First-principles data

Q: What does r2SCAN give for TmCuIn in P-62m?
A: The bulk modulus is 88 GPa.

Q: What does r2SCAN give for MnCu3 in Pmmn?
A: The bulk modulus is 138 GPa.

Task: estimate the r2SCAN result for Zr6PdSb2 in No. 189.
Answer: bulk modulus 122 GPa

Task: estimate the r2SCAN result for BaAuIn2Si in No. 107.
Answer: bulk modulus 59 GPa

Task: estimate the r2SCAN result for Y2MgHfO6 in R3.
Answer: bulk modulus 138 GPa

Task: estimate the r2SCAN+rVV10 result for CdIn4P4Se in No. 160.
Answer: bulk modulus 67 GPa

Q: What does r2SCAN give for Sr2Zn6In in No. 164?
A: The bulk modulus is 50 GPa.

Q: What does r2SCAN give for Bi7Ir3O18 in Cm?
A: The bulk modulus is 93 GPa.

Q: What does r2SCAN give for MgPt6Al in No. 123?
A: The bulk modulus is 226 GPa.

Q: What does r2SCAN give for Nb2FePdSn2 in No. 122?
A: The bulk modulus is 160 GPa.

Task: estimate the r2SCAN+U+rVV10 result for MgV6O5F19 in No. 1.
Answer: bulk modulus 31 GPa

Q: What does r2SCAN give for Sc2NiPt in No. 123?
A: The bulk modulus is 134 GPa.